Simulation summary

With r2SCAN meta-GGA, we obtain for the (0001) surface plane of Sc₆IrSb₂ in P-62m, No. 189 (Sc₃Sb₂-terminated, with Sc₃Ir beneath and, on the other side, Sc₃Ir-terminated, with Sc₃Sb₂ beneath) an average surface energy of the two slab faces of 1.31 J/m2 and an average of the principal surface stresses (mean of both faces, tension positive) of 0.9 N/m.
Calculations on the (10-11) surface of calcite CaCO3 in R-3c (ending in half a plane of CaO2 over CO, from the bulk band edges) with r2SCAN meta-GGA yield an E_vac − E_VBM of 6.41 eV.
With r2SCAN with HSE06 band edges, we obtain for F on the O site (F_O) in lanthanum magnesium titanate in P2₁/c, No. 14 (Wyckoff 4e, x = 0.33, y = 0.22, z = 0.04) (remark: further charges may be stable) a number of unpaired spins in charge state +1 of 0.00 and a number of unpaired spins in charge state 0 of 1.
Calculations on F on the O site (F_O) in barium indium tantalate in Fm-3m, No. 225 (defect formation energy minimized over growth conditions) with r2SCAN with HSE06 band edges (remark: further charges may be stable) yield an energy of defect formation with the Fermi level at the gap centre of 0.43 eV.
With r2SCAN meta-GGA, we obtain for the (110) surface plane of Nb₃Rh in Pm-3n, No. 223 (terminated by a half-occupied layer of Nb, with Nb and Rh beneath) a work function Φ of 3.92 eV.
With r2SCAN with HSE06 band edges, we obtain for a vacancy on the O sublattice (V_O) in Ba₂Ga₆O₁₁ in Pnnm, No. 58 (Wyck. 8h, x/a = 0.18, y/b = 0.55, z/c = 0.16, allowed chemical potentials that minimize the defect's E_f) (remark: further charges may be stable) an E_form at the VBM (q = +2) of -4.46 eV, an E_form at the VBM (q = +1) of -1.61 eV and an E_form at the VBM (q = 0) of 1.07 eV.
Calculations on a chemically disordered alloy of Ba₂Sn₀.₇₂₂Zr₀.₂₇₈O₄ in I4/mmm, No. 139 with r2SCAN meta-GGA yield a ΔH_mix of -2.7 meV atom⁻¹, an alloy interaction parameter of -0.093 eV per shared site, a ρ_calc of 6.44 g/cm³ and a volume expansion relative to Vegard's rule of -0.1 %.
With r2SCAN meta-GGA, we obtain for the (10-10) surface plane of hexagonal ZrRuAs (terminated by a half-occupied layer of Ru, with As beneath) a work function Φ of 3.90 eV.
With r2SCAN meta-GGA, we obtain for the (010) surface plane of Ca₂CrN₃ in P-1, No. 2 (Ca-terminated, with N beneath) (remark: The ionisation energy lies outside the usual range, so it may be wrong) a surface formation energy of 1.19 J/m2.
Calculations on the (100) surface plane of bismuth(III) selenide in C2/m, No. 12 (Se-terminated, with Bi and Se beneath, from the bulk band edges) with r2SCAN+rVV10 yield a conduction band minimum below the vacuum level of 4.97 eV.
With HSE06 hybrid DFT, we obtain for the (010) surface plane of Bi₂ZnF₁₂ in P-1, No. 2 (terminated by a half-occupied layer of F, with Bi, a half-occupied layer of F and Zn beneath, from the bulk band edges) an E_vac − E_VBM of 12.35 eV.
Calculations on Be on Ge's site in BeGeN2 in Pna21 with r2SCAN with HSE06 band edges (remark: further charges may be stable) yield a (-/2-) CTL above the VBM of 1.57 eV and a (-/2-) CTL below the CBM of 3.46 eV.
With r2SCAN+rVV10 with HSE06 band edges, we obtain for Pr on the Cd site (Pr_Cd) in ordered CdTe₀.₂₅Se₀.₂₅S₀.₅ in I-42m, No. 121 (defect formation energy minimized over growth conditions) an E_form at the VBM (q = +1) of 0.05 eV and an E_form at the VBM (q = 0) of 1.62 eV.
With r2SCAN meta-GGA, we obtain for the (10-14) surface plane of Y₂CS in R-3m, No. 166 (Y-terminated, with CS beneath) a change in distance of the outermost Y atoms from the slab midplane on relaxation of -0.14 Å.
Calculations on the (0001) surface plane of strontium digallide in P6/mmm, No. 191 (Sr-terminated, with 2 Ga beneath and, on the other side, terminated by 2 Ga, with Sr beneath) with r2SCAN meta-GGA yield an average surface energy of the two slab faces of 1.08 J/m2 and an average of the principal surface stresses (mean of both faces, tension positive) of -0.6 N/m.
Calculations on a complex of Ge on the La site and N on the O site (Ge_La–N_O) in A-type lanthana with HSE06 hybrid DFT (remark: the host may rearrange around Ge_La–N_O(-2); some electrons of Ge_La–N_O(-4) may be the host's own) yield a (2-/4-) CTL above the VBM of 4.58 eV and a (2-/4-) CTL below the CBM of 0.73 eV.
With r2SCAN with HSE06 band edges, we obtain for a B antisite on the P site (B_P) in c-boron phosphide (remark: further charges may be stable) a (-/2-) CTL above the VBM of 1.24 eV and a (-/2-) CTL below the CBM of 0.73 eV.
With r2SCAN meta-GGA, we obtain for the (010) surface plane of orthorhombic magnesium tin nitride (MgSnN₂-terminated, with MgSnN₂, pattern: 2 of 2 that end so beneath) a surface formation energy of 1.80 J/m2.
With PBE0, we obtain for Al on Ga's site next to Li on Zn's site in InGaZnO4 in P2/m (an ordered alloy) a (+/0) CTL above the VBM of 0.62 eV and a (0/-) CTL above the VBM of 0.86 eV.
Calculations on La₂RuC in Immm, No. 71 with r2SCAN+rVV10 yield a dNN(Ru–C) of 1.95 Å and a dNN(La–C) of 2.58 Å.
With r2SCAN meta-GGA, we obtain for a complex of W on the Hf site and a vacancy on the Hf sublattice (W_Hf–V_Hf) in monoclinic hafnia (remark: W_Hf–v_Hf(-4) may not be converged; W_Hf–v_Hf can rearrange into a lower defect; v_Hf(-4) may not be converged) a pairing energy (W_Hf× + V_Hf′′′′ → (W_Hf-V_Hf)′′′′, positive if bound) of 0.26 eV.
With r2SCAN meta-GGA, we obtain for the (112) surface of LiScF4 in I41/a (ending in F over F and F) an E − E_VBM of occupied surface states of 0.39 eV and an azimuthally averaged tensile surface stress of 1.7 N/m.
Calculations on tristrontium aluminate in I4/mmm, No. 139 with r2SCAN meta-GGA yield a distance to the convex hull of 43 meV atom⁻¹, an E_coh per atom of 5.86 eV/atom and a ρ_calc of 4.83 g/cm³.
With r2SCAN meta-GGA, we obtain for diffusion of the Fe_In-V_In complex in bixbyite indium(III) oxide (triply negative, unpaired electrons: 5) a migration barrier for 3D percolation of 1.87 eV and a highest transition state energy for dopant hopping of 1.78 eV.